When Ru3AlGe2 (P4/mmm) is calculated with r2SCAN, the number of electrons in occupied 4p states per Ge atom is 2.5 and the normalized first moment of the occupied Ge 4p projected density of states about EF is -4.65 eV.